Task: estimate the DFT (PBEsol) result for Ba2SnO2S2 (space group P21/m).
Answer: energy of formation -1.9 eV/atom

Task: estimate the HSE06 hybrid DFT result for Ba2Pt3CuSn4 (space group P-4m2).
Answer: energy of formation -0.8 eV/atom

Q: What does HSE06 hybrid DFT give for the Mn-Fe-Co compound Mn3FeCo4 (space group P4/mmm) (remark: doubtful: it includes the strain energy of another functional's geometry)?
A: The energy of formation is 0.0 eV/atom.

Q: What does DFT (PBEsol) give for NaLuO2 (space group I41/amd)?
A: The energy of formation is -2.9 eV/atom.

Task: estimate the DFT (PBEsol) result for Zn4MnSe4Te (space group I-4).
Answer: energy of formation -0.5 eV/atom

Q: What does MACE-MPA-0 (machine-learned potential) give for dinickel trisulfide (space group R-3)?
A: The energy of formation is -0.3 eV/atom.

Task: estimate the rev-vdW-DF2 result for the tantalum niobium tungsten sulfide TaNb2WS8 (space group P-6m2).
Answer: energy of formation -1.1 eV/atom

Q: What does PBEsol+D3 give for ZnCdSi2As4 (space group I-4)?
A: The energy of formation is -0.1 eV/atom.

Q: What does MACE-MPA-0 (machine-learned potential) give for Ba2Ca4Si3GeO14 (space group Pm)?
A: The energy of formation is -3.0 eV/atom.

Q: What does MS-PBEl give for PbHg2SSe2 (space group P3m1)?
A: The energy of formation is -0.1 eV/atom.

Q: What does r²SCAN+rVV10 give for Zr2TiCrS8 (space group P-3m1)?
A: The energy of formation is -1.5 eV/atom.

Task: estimate the MACE-MPA-0 (machine-learned potential) result for the Cr-Ni-In compound CrNi2In (space group Pm-3m).
Answer: energy of formation 0.1 eV/atom